r²SCAN+rVV10 predicts that tin telluride (P6_3/mmc, No. 194) has a formation energy per atom of -0.22 eV per atom. Experiment gives SnTe (NaCl structure (B1), Fm-3m) a formation enthalpy of -61.2 kJ/mol (298 K).
r2SCAN gives rubidium silanide (P2_1/m, No. 11) a formation energy per atom of -0.19 eV per atom.
r2SCAN predicts that Pt4Sn (I4/m, No. 87) has a formation energy per atom of -0.23 eV per atom.
r2SCAN predicts that CoPS (Pca21) has a formation energy per atom of -0.61 eV per atom.